With HSE06-D3(BJ)//r²SCAN+rVV10, we obtain for the reaction Hf(NMe2)4 → Hf(NMe2)3* + NMe2* (Hf(NMe2)4 = tetrakis(dimethylamido)hafnium) at a full inhibitor layer of aniline (bound by aniline → C6H6N* + H*; 1.7 per nm²), less one molecule per cell, on bare a-HfO2 (slab cell with a surface area of 1.19 nm²) (remark: not checked against measurements; one patch of a glass that a learned potential made; other bonds change too; the reference layer relaxed to a lower form) a reaction energy from the separated reactants to the adsorbed products of -4.23 eV.